crystal & symmetry & system & method & remark & result \\
\hline
PtTl$_{2}$F$_{6}$ & P$\bar{3}$m1 & -3% uniaxial strain along [1-100] & HSE & - & calculated band gap 3.8 eV \\
ordered Zn$_{0.2}$Cd$_{0.8}$Se & I$\bar{4}$ & - & WC & - & direction-averaged hole mass m$_{h}$ (harmonic mean) 0.142 m_0 \\
Au$_{2}$InBi$_{2}$ & P2$_{1}$/m & -1.6% biaxial strain in the (100) plane & GGA-PBEsol & doubtful & N(E) within ~0.2 eV of E$_{F}$ 0.360 states/eV per atom \\
SrTiPb$_{2}$O$_{6}$ & F$\bar{4}$3m & - & EV93 & doubtful & direction-averaged hole mass m$_{h}$ (harmonic mean) 1.448 m_0 \\
SrMg$_{2}$Pd & Cmcm & - & LAK & doubtful: the k-mesh, or the interpolation on it, may be too coarse & N(E) within ~0.2 eV of E$_{F}$ 0.594 states/eV per atom \\
Hf$_{2}$Pd$_{3}$Ag & P4mm & - & GGA-PBEsol & - & N(E) within ~0.2 eV of E$_{F}$ 0.358 states/eV per atom; arithmetic mean of the Voigt and Reuss shear moduli 63.22 GPa; aggregate Young's modulus Y (VRH) 168.8 GPa; elastic stiffness constant C$_{11}$ 216.9 GPa; elastic stiffness constant C$_{12}$ 167.2 GPa; elastic stiffness constant C$_{13}$ 121.8 GPa \\
Ti3CoPt2Si3 & P3m1 & - & HSE & doubtful: it includes the strain energy of another functional's geometry & heat of formation -0.5 eV per atom \\
gurimite (barium orthovanadate) & - & -2% biaxial strain in the (0001) plane & GGA-PBEsol & - & effective mass of electrons 1.98 m_0 \\
LaSm3N4 & Pm-3m & -1.2% uniaxial strain along [110] & r²SCAN & doubtful: the average over energy may be far from the value at the Fermi level itself, and can even change the other way & N(E) within ~0.2 eV of E$_{F}$ 0.512 states/eV per atom \\
TiMo$_{2}$SiN$_{2}$ & P4mm & - & PET-OMat-S (machine-learned potential) & - & average volume per atom 12 Å³/atom \\
Ag$_{8}$Al & I4/mmm & - & r2SCAN+SOC & doubtful & N(E) within ~0.2 eV of E$_{F}$ 0.287 states/eV per atom \\
carbon dioxide phase III & - & +2.25% biaxial strain in the (010) plane, other dimensions held & rVV10 & - & calculated band gap 6.2 eV \\
TaRuCu3Pt & Cc & - & HSE & - & N(E) within ~0.4 eV of E$_{F}$ 0.521 states/eV per atom \\
Zr4S5Se2Te & P3m1 & - & rMGGAC & doubtful: the average over energy may be far from the value at the Fermi level itself, and can even change the other way & N(E) within ~0.4 eV of E$_{F}$ 0.371 states/eV per atom \\
RbLaV2O6 & Fm-3m & - & HSE & - & calculated band gap 0.0 eV \\
Mg$_{6}$TiO$_{8}$ & Fm$\bar{3}$m & - & r²SCAN & - & wavenumber of the lowest-lying optical phonon at the Brillouin zone centre (negative if imaginary) 195.8 cm⁻¹ \\